Calculated properties

Cu3Nb (Pm-3m), on the lattice of NbRu3
functional: PBEsol+SOC
maximum absolute site-resolved orbital moment m_orb: 0.015 μ_B

C2FeLu (P4/nmm)
functional: PBEsol+SOC
maximum absolute site-resolved orbital moment m_orb: 0.044 μ_B